Task: estimate the DFT-PBEsol result for a substitutional titanium impurity at the tungsten site in intermetallic TaWMo2 (space group P2/m) (25% Ti-doped).
Answer: average DOS within approximately ±0.4 eV of the Fermi level 0.577 states/eV per atom

Task: estimate the DFT-PBEsol result for WN (space group P3m1).
Answer: average DOS within approximately ±0.4 eV of the Fermi level 0.648 states/eV per atom

Task: estimate the PBE+D3(BJ) result for a substitutional chlorine impurity at the selenium site (site 1 of 3) in HfSnSe3Te (space group P3m1) (16.7% Cl-doped).
Answer: average DOS within approximately ±0.4 eV of the Fermi level 0.282 states/eV per atom

Q: What does DFT-r2SCAN give for W substituting for Nb (site 2 of 2) in Ta2NbVN4 (space group P3m1) (25% W)?
A: The average DOS within approximately ±0.4 eV of the Fermi level is 0.272 states/eV per atom.

Q: What does DFT (LDA) give for a neutral Li interstitial in SnGe3 (space group P-4m2) (32-atom cell)?
A: The average DOS within approximately ±0.4 eV of the Fermi level is 0.136 states/eV per atom.

Task: estimate the DFT-PBE result for a substitutional nitrogen impurity at the carbon site (site 1 of 4) in GeSi4C4Sn (space group Cm) (1/12 substitution).
Answer: average DOS within approximately ±0.4 eV of the Fermi level 0.170 states/eV per atom

Task: estimate the optB88-vdW result for Ti2NbCN2 (space group Imm2).
Answer: average DOS within approximately ±0.4 eV of the Fermi level 0.391 states/eV per atom

Q: What does DFT-PBE give for orthorhombic PdSi?
A: The average DOS within approximately ±0.4 eV of the Fermi level is 0.274 states/eV per atom.